Simulation summary

When the transition state for diffusion of H into the Si-terminated hexagonal MoSi2(10-11) surface (H coverage 9.8 nm⁻² (7 per cell), least strongly bound atom between its lowest-energy surface and subsurface (depth ≤ 2.15 Å) sites, others stay on the surface) is calculated with rev-vdW-DF2, the largest displacement of a host atom (in the cell, from all its H atoms together) is 0.41 Å and the strain energy of the host lattice (in the cell, from all its H atoms together) is 1.41 eV. We ran HSE06 on r2SCAN geometries on an O atom (bonded to 2 Ga and 1 Zn; 2.72 Å from the defect) at an O vacancy holding one H (charge +1; as H on metal; the missing O was bonded to 3 Ga; nearest metals Ga at 1.7 Å, Ga at 2.1 Å, Ga at 3.0 Å, Ga at 3.0 Å and Zn at 3.1 Å) in amorphous Ga-Zn oxide (Ga:Zn = 2:1) (remark: such values missed their lab check; a learned potential made the glass) and found that its quadrupole coupling C_Q of ¹⁷O is 4.58 MHz. We ran LAK ΔSCF on r2SCAN geometries on an In atom (neighbours O at 2.00, 2.13 and 2.15 Å; H at 1.73 Å; nearest metal Zn at 3.29 Å; 1.73 Å from the defect) at an O vacancy with one H 3.5 Å away (charge -1; as H on metal; the missing O was bonded to 3 In and 1 Zn; the metals nearest to the vacant site are Zn at 1.5 Å, Zn at 1.7 Å, Zn at 1.8 Å, Zn at 2.4 Å and Zn at 3.2 Å) in InGaZnO4 with an amorphous structure (remark: not checked against measurements; a learned potential made the glass; metals trap two of the electrons, and in HSE06 such forms are almost never as stable as charge +1; includes a lasting rearrangement of the glass; without the cell's charged background, about 0.2 eV higher per unit of positive charge) and found that its core-level In 3d binding-energy shift (relative to its element's mean in the defect-free film) is -0.18 eV. When the second intermediate in the aqueous cleavage of the Si-O bond of Si(NH2)2(OH)-OSiH3 (a cluster model of silicon oxynitride) by two HF (3 further explicit waters, etchant at 1 mol/L, its parts already together, associative path; at this point: adduct) is calculated with B3LYP-D4/C-PCM, the Si-O distance (bond to the leaving group) is 1.630 Å, the Si-F distance (new bond) is 1.638 Å and the angle between the new bond and the bond to the leaving group is 116 degrees. We ran HSE06 on r2SCAN geometries on a Zn atom (bonded to 4 O; 2.43 Å from the defect) at interstitial H (charge -1; as a hydroxyl; nearest metals Zn at 2.4 Å, In at 2.5 Å, Zn at 2.7 Å, In at 2.9 Å and In at 3.0 Å) in amorphous indium gallium zinc oxide with an atomic ratio of In:Ga:Zn = 2:1:2 (remark: such values missed their lab check; a learned potential made the glass; it may ionize in a larger cell; metals trap two of the electrons, and in HSE06 such forms are almost never as stable as charge +1) and found that its quadrupole coupling C_Q of ⁶⁷Zn is -28.1 MHz. We ran rev-vdW-DF2//r2SCAN+rVV10 on bixbyite-structure Y2O3(111) slab, originally clean, partially S-exchanged (3.1 O per nm² replaced) (1.94 nm² surface cell) and found that its shift of the vacuum level from the unmodified surface (against the potential deep in the slab) is 1.70 eV. We ran r2SCAN on HSE06 geometries on the P-Ti pair (P_Si–Ti_Hf) in zircon-type hafnium silicate (net charge -1, S = 1 spin state, roughly Cs-symmetric) and found that its net spin on all the Hf atoms is 0.06 electrons, its net spin on all the O atoms is 0.22 electrons, its net spin on all the P atoms is 0.00 electrons, its net spin on all the Si atoms is 0.02 electrons and its net spin on all the Ti atoms is 1.69 electrons. When an orthorhombic (Pca2_1) HfO2(001) ferroelectric capacitor with Ti-terminated TiN(111) electrodes at zero bias (8 cation planes thick, rock-salt TiN strained to fit the film, abrupt single-domain model, polarization counted from cubic fluorite, with 1/2 O added and 1/2 H added for each outermost cation at its top interface, polarized away from the top interface) is calculated with RPBE on r2SCAN+rVV10 geometries (remark: not checked against measurements; includes any change in the interface's reconstruction), the energy change from the stoichiometric interface (relative to O2 and H2 at 0 K, uncorrected) is -4.85 eV per OH added. When the third transition state in the aqueous cleavage of the Si-Si bond of Si(OH)3-SiH(SiH3)2 (a cluster model of silicon) by F⁻ (3 further explicit waters, etchant at 1 mol/L, associative path; at this point: H transfer) is calculated with B3LYP-D4/C-PCM, the Si-Si distance (bond to the leaving group) is 4.081 Å and the magnitude of the imaginary frequency is 1135 cm-1. We ran PBEsol on HSE06 geometries on B on Al's site next to Ca on Al's site in wurtzite AlN [P63mc] (charge +1, spin 1, about C1 symmetry, nucleus: Al with 4 N at 1.87 to 1.90 Å, 4.31 Å from the atom with the most spin) and found that its quadrupole coupling eQVzz/h of ²⁷Al is 5.30 MHz and its net spin on the atom (in its Voronoi cell) is -0.001 electrons. When a Zn atom (bonded to 6 O; 3.24 Å from the defect) at an O vacancy holding one H (charge +1; as H on metal; the missing O was bonded to 1 In and 2 Ga; nearest metals Ga at 1.7 Å, Ga at 2.2 Å, In at 2.3 Å, In at 3.0 Å and Zn at 3.4 Å) in amorphous In-Ga-Zn oxide (In:Ga:Zn = 2:1:1) is calculated with LAK on r2SCAN geometries (remark: such values missed their lab check; a learned potential made the glass), the quadrupole coupling C_Q of ⁶⁷Zn is 9.1 MHz. When the gas-phase dissociative ionization e⁻ + Sc(allyl)3 → Sc(allyl)2 + allyl⁺ + 2 e⁻ is calculated with r2SCAN-D4//ωB97X-D3(BJ) (remark: not checked against measurements), the thermochemical threshold energy at 0 K is 11.10 eV.